Simulation summary

Within PBEsol, Cr1 Mn2 Ti1 Zr2 (Cmcm) (remark: doubtful: the cell and its end members may not have kept one structure) is found to have a mixing energy relative to Zr₂CrMn₃ and Zr₂CrTi₃ in the P63/mmc structure of -39.05 meV/atom.